{"formula": "tetragonal VNi2Pt", "sg": "P4/mmm, #123", "xc": "DFT (r2SCAN)", "remark": "the magnetic order is undecided", "magnetic moment per atom [μB/atom]": 0.00}
{"formula": "TeSe3O", "sg": "P1", "xc": "r2SCAN+rVV10", "compression modulus [GPa]": 15}
{"formula": "cubic Ca12Be17O29", "sg": "F-43m, #216", "xc": "DFT (r2SCAN)", "shear modulus [GPa]": 66, "Young's modulus E [GPa]": 166}
{"formula": "tetragonal Zr4CoCu", "sg": "P4/mcc, #124", "xc": "DFT (r2SCAN)", "shear modulus [GPa]": 17, "Young's modulus E [GPa]": 48}
{"formula": "monoclinic Ta2VSe2S4", "sg": "Cm, #8", "xc": "r2SCAN+rVV10", "mean atomic volume [A^3/atom]": 20.2}
{"formula": "hexagonal ScPtIn", "sg": "P-62m, #189", "xc": "DFT (r2SCAN)", "compression modulus [GPa]": 121}
{"formula": "orthorhombic Zr5Sb3", "sg": "Pnma, #62", "xc": "r2SCAN+rVV10", "magnetic moment per atom [μB/atom]": 0.00}
{"formula": "rhombohedral HgP", "sg": "R-3m, #166", "xc": "DFT (r2SCAN)", "mass density [g/cm³]": 7.93}
{"formula": "(0001)-oriented rhombohedral HoFeI surface", "sg": "R-3m, #166", "xc": "r2SCAN+rVV10", "γ_surf [J/m2]": 0.13}
{"formula": "Lu2ZrO5", "sg": "P-1", "xc": "DFT (r2SCAN)", "Wulff-averaged surface energy [J/m2]": 1.188, "surface area fraction of the dominant form on the equilibrium crystal shape [%]": 33, "flatness of the Wulff construction": 1.23, "Wulff shape elongation": 1.03, "equilibrium morphology sphericity": 0.87, "formation energy at a particle size of 5 nm [eV per atom]": -3.683}
{"formula": "(201)-oriented L10 CuAu surface", "xc": "r2SCAN+rVV10", "work function Φ [eV]": 4.89}
{"formula": "(221)-oriented orthorhombic MgPd5Hg2 surface", "sg": "Cmmm, #65", "case": "slab: large", "xc": "DFT (r2SCAN)", "DFT-r2SCAN CH adsorption energy [eV]": 1.93}
{"formula": "(11-24)-oriented hexagonal ZrBeB surface", "sg": "P63/mmc, #194", "xc": "DFT (r2SCAN)", "γ_surf [J/m2]": 2.79}
{"formula": "Mn5Al8", "sg": "I-43m", "xc": "DFT (r2SCAN)", "compression modulus [GPa]": 105}
{"formula": "MoRh6Sn", "sg": "P4/mmm", "xc": "DFT (r2SCAN)", "enthalpy of formation [eV per atom]": -0.30}
{"formula": "PbPo", "sg": "Fm-3m", "xc": "r2SCAN+rVV10", "compression modulus [GPa]": 42}
{"formula": "trigonal Ni4Ta2O9", "sg": "P-3c1, #165", "xc": "DFT (r2SCAN)", "theoretical minimum direct band gap [eV]": 2.60}
{"formula": "trigonal SrBiSbO6", "sg": "P312, #149", "xc": "DFT (r2SCAN)", "mean atomic volume [A^3/atom]": 15.3}
{"formula": "(023)-oriented triclinic Ti4Nb3Mo2 surface", "sg": "P-1, #2", "xc": "DFT (PBEsol)", "γ_surf [J/m2]": 2.33}
{"formula": "Ti2PdN", "sg": "P63/mmc", "xc": "DFT (r2SCAN)", "enthalpy of formation [eV per atom]": -1.25}
{"formula": "orthorhombic BaSrTa2O7", "sg": "Immm, #71", "xc": "hybrid DFT (HSE06)", "theoretical bandgap [eV]": 3.76}
{"formula": "tetragonal FeRh2Cd", "sg": "P4/mmm, #123", "xc": "DFT (r2SCAN)", "energy cost of the most favourable interchange of two atoms of different species [eV]": 1.29}
{"formula": "(001)-oriented triclinic Ag5Au3S4 surface", "sg": "P1, #1", "xc": "DFT (r2SCAN)", "remark": "may be polar", "γ_surf [J/m2]": 0.43}
{"formula": "monoclinic AgCd2GaSe4", "sg": "Cm, #8", "case": "neutral Se-site vacancy (V_Se)", "xc": "r2SCAN+rVV10", "ΔM_tot per vacancy [μB]": 0.00}